{"compound": "Ru₉Al", "space_group": "No. 187", "system": "lattice fixed to that of Ru₉Co", "method": "DFT (PBEsol)", "average nearest-neighbour interatomic distance [Å]": 2.603, "average distance from the Al site to its 12 nearest neighbors [Å]": 2.636}
{"compound": "C₇H₃ClN₂O₂", "space_group": "No. 2", "system": "at 3 GPa", "method": "r2SCAN+D3(BJ)", "remark": "doubtful", "electron band mass [m0]": 5.35}